Nb (Im-3m), carbon atoms inserted at random interstitial positions, concentration of 6.0 per 100 host sites
functional: DFT-PBEsol
closest C···C contact: 2.99 Å
minimum C–Nb nearest-neighbor distance: 2.01 Å
closest Nb···Nb contact: 2.63 Å